DFT results

| Compound | System | Functional | Remark | Result |
|---|---|---|---|---|
| amorphous In-Ga-Zn oxide (In:Ga:Zn = 1:1:2) | 13 O atoms (those within 4 Å of the defect) at an O vacancy (charge 0; the missing O was bonded to 2 In and 2 Zn; nearest metals Zn at 1.7 Å, In at 1.7 Å, In at 2.3 Å, Zn at 3.0 Å and Ga at 3.5 Å) | r2SCAN meta-GGA | not checked against measurements; a learned potential made the glass; the structure isn't a minimum in HSE06 | mean O 1s ΔBE (initial state, same atoms, defective minus defect-free) -0.02 eV |
| Mn substituting for Cu at the coincidence interface of Al-terminated θ-CuAl2(001) with O-terminated α-quartz SiO2(0001) | one solute atom per 1.08 nm², matched at 3:5 surface cells, rotated by 15°, SiO2 strained by 3.5% and -0.4% | RPBE | the same calculation in r2SCAN missed its lab check; an idealized interface, with no sites tried inside the SiO2; the partner has distorted; the conductor would break within itself first; the fracture surfaces are metastable; the bare oxygen-rich face may have a lower form | change in ideal work of separation per segregant atom, Rice-Wang thermodynamic model, segregant on the CuAl2 fracture surface (negative if embrittling) 0.19 eV |